compound, space group, functional, remark, result
Na₄Mn₂Sc₃RhO₁₀, "P3m1, #156", DFT-r2SCAN, -, modulus of elasticity in shear 63 GPa; Young's modulus 159 GPa
NiZrN₂, "Cmcm, #63", DFT-r2SCAN, the magnetic order is undecided, "maximum magnetic moment on an individual atom 0.09 Bohr magnetons; saturation magnetic polarisation Js 0.03 T; absolute value of the spin polarization at EF 73 %; lowest energy among non-FM spin configurations, referenced to FM 2.9 meV per magnetic atom"
ScNb₃Fe₈, "R3m, #160", DFT-r2SCAN, -, formation energy -0.06 eV/atom
NbGe₆, "Cmcm, #63", DFT-r2SCAN, -, formation energy 0.06 eV/atom
ScNbFe₃Co, "R3m, #160", revTPSS, -, volume 12.9 Å3/atom
TiGeMoS₄, "P3m1, #156", r2SCAN+rVV10, the magnetic order is undecided, net spin moment 0.09 μB/atom
MnZrO₃, "Pnma, #62", r2SCAN+U, -, "maximum magnetic moment on an individual atom 4.17 Bohr magnetons; saturation magnetic polarisation Js 0.00 T; lowest energy among non-FM spin configurations, referenced to FM -15 meV per magnetic atom"
Cu₃In₃Ga₂P₂S₆ (0 1 0) surface, "Cm, #8", r2SCAN+rVV10, -, surface energy σ 0.93 J/m²